Y4Zn2Al (R-3m, #166), with the lattice vectors of Ca4Zn2Al by r²SCAN → average nearest-neighbor distance 3.155 Å, first-shell ⟨d⟩ at the Y site 3.326 Å
CH4N2Te (Pnma, #62) by HSE06+BSE → binding energy Eb of the lowest-energy direct exciton 1.177 eV, lowest optically allowed excitonic transition energy 2.582 eV